Computed values

PET-MAD-S 1.6 (machine-learned potential) run on CsIF6 (R-3, No. 148), (11-20)-oriented surface, 16.2-Å-thick slab finished: surface energy = 0.01 J/m²
r²SCAN run on Mg5NiZn4 (P4/mmm, No. 123), (110)-oriented surface, 6.7-Å-thick slab (remark: doubtful: the cells may differ in a second way, such as a distortion that only some of them made, so their differences needn't come from the stated change) finished: surface energy = 0.94 J/m²
MACE-MPA-0 (machine-learned potential) run on ordered Cd0.8Zn0.2O (R3m, No. 160), (11-20)-oriented surface, 7.0-Å-thick slab finished: surface energy = 0.64 J/m²
PET-MAD-S 1.6 (machine-learned potential) run on HgIn4P4S (R3m, No. 160), (11-20)-oriented surface, 4.2-Å-thick slab finished: surface energy = 0.47 J/m²